{"formula": "W2Mo2S7Se", "sg": "Pm", "xc": "PBE+D3(BJ)", "calculated smallest direct gap [eV]": 1.403}
{"formula": "lead(II) zirconate (PbZrO3)", "sg": "Amm2", "case": "-0.8% biaxial strain in the (001) plane", "xc": "r2SCAN", "calculated smallest direct gap [eV]": 3.371}
{"formula": "In3GaN4", "sg": "P-43m", "xc": "mBJ", "calculated smallest direct gap [eV]": 1.031}
{"formula": "ordered MoSe0.5Te1.5", "sg": "P3m1", "xc": "PBE+rVV10L", "calculated smallest direct gap [eV]": 0.852}